Computed values

Ar_i^{×} in Ti3N in P6_322, hexagonal (24-site supercell, μ_N at the N-rich limit) was studied in r²SCAN, where its formation energy equals 6.48 eV. Within r2SCAN+rVV10, a 2D slab of ordered PtSe1.5Te0.5 in P2/m, monoclinic (2L) is found to have a density of states within about 0.2 eV of the Fermi level of 0.183 states/eV per atom. V_N^{×} (site 4 of 5) in W3V2N5 in Cm, monoclinic (vs. pure elements, 30 atoms/cell) was studied in GGA-PBEsol, where its formation energy equals 1.36 eV. A neutral Mg vacancy in MgLaPd2Zn in I-4m2 (25-atom cell, from the pure elements) was studied in GGA-PBEsol, where its formation energy equals 1.64 eV. Within GGA-PBEsol, Bi substituting for Si in SrSiO3 in Pm-3m (1 in 8) (remark: doubtful: the cell isn't fully relaxed) is found to have a substitution energy of 7.08 eV. P substituting for N in LaIr2B2N in I4/mmm (1 in 5) was studied in HSE, where its substitution energy equals 1.74 eV. Within HSE06+D3(BJ), I substituting for Te (site 3 of 5) in Sb4SeTe5 in Cm (1 in 15) (remark: doubtful: it includes the strain energy of another functional's geometry) is found to have a substitution energy of 0.01 eV. Cd_In^{×} in In2CdSiAs4 in I-42m, tetragonal (vs. pure elements, 32 atoms/cell) was studied in HSE (remark: doubtful: it includes the strain energy of another functional's geometry), where its formation energy equals 1.15 eV. A 2D slab of AlGaSeS in P-3m1, trigonal (2L) was studied in LDA, where its electron affinity equals 4.65 eV. Within LDA, the (100) surface of Be2SnGeP4 in I-4 (10.5 Å film) (remark: doubtful: the cells may differ in a second way, such as a distortion that only some of them made, so their differences needn't come from the stated change) is found to have an ionization energy of 5.04 eV. Within r²SCAN, P_N (next to 6 Sc) in AlSc6N7 in R-3, rhombohedral (substitution level 1/14) is found to have a lattice constant a of 8.437 Å, a lattice constant c of 7.830 Å, a mean distance from the doped site to its 6 nearest neighbours of 2.412 Å and a change in volume per atom of 4.711 %. Ga_B in aluminum diboride in P6/mmm, hexagonal (substitution level 1/48) was studied in optB86b-vdW (remark: doubtful: it includes the strain energy of another functional's geometry), where its substitution energy equals 3.29 eV. Within rVV10, a 2D slab of Ni3IrSe8 in P-3m1, trigonal (1 monolayer) is found to have a density of states within about 0.2 eV of the Fermi level of 0.618 states/eV per atom. Zn4AgLa5 (110) in P4/mmm, tetragonal (film 10.5 angstroms in thickness) was studied in r²SCAN (remark: doubtful: the cells may differ in a second way, such as a distortion that only some of them made, so their differences needn't come from the stated change), where its surface energy equals 0.82 J/m². ordered Sn0.4Si0.2Ge0.4 (110) in C2/m, monoclinic (film 9.7 angstroms in thickness) was studied in r²SCAN, where its mean distance to the nearest neighbour equals 2.607 Å, its distance between the film's outermost nuclei equals 9.201 Å and its shortest distance between two atoms equals 2.487 Å. Within SCAN+rVV10, Ag2Mg4Sr in P4_2/mnm, tetragonal is found to have a calculated band gap of 0.00 eV. Bi4Te3SeS2 in Cm was studied in SCAN+rVV10 (remark: doubtful: it includes the strain energy of another functional's geometry), where its energy of mixing from Bi2Te2S and Bi2Se2S in the C2/m structure equals 2.941 meV/atom. Within GGA-PBEsol, CaCd2 in P63/mmc is found to have a density of states within about 0.4 eV of the Fermi level of 0.461 states/eV per atom. WMoAg4O8 in F-43m, cubic was studied in HSE, where its density equals 6.688 g/cm³, its mean distance to the nearest neighbour equals 1.985 Å, its lattice constant a equals 9.411 Å, its mean distance from Mo to its 4 nearest neighbours equals 1.764 Å and its mean distance from W to its 4 nearest neighbours equals 1.785 Å. Within HSE03, a (010) slab of Pd5Fe (about 11 Å thick, with nickel in place of the outermost palladium) (remark: doubtful: the result may owe much to the strain of another method's geometry) is found to have a work function of 3.80 eV. Within evGW0@r2SCAN, Zn3BeS4 in P-43m, cubic is found to have a calculated widest gap near the Fermi level of 4.364 eV and a calculated gap between filled and empty levels of 4.364 eV. The (10-11) surface of Co2CuSn4 in R-3m (7.0 Å film) was studied in r2SCAN+rVV10, where its surface energy equals 1.21 J/m². CoRuSc4 (100) in I422, tetragonal (film 15.6 angstroms in thickness) was studied in N12, where its work function equals 2.24 eV. Within GGA-PBEsol, a (11-20) slab of AlCoIr2 (about 8 Å thick, with copper in place of the outermost aluminum) is found to have a mean distance to the nearest neighbour of 2.436 Å, a height between the outermost atoms of 6.577 Å and a distance from a replaced site to the nearest atom of the rest of the film of 2.461 Å.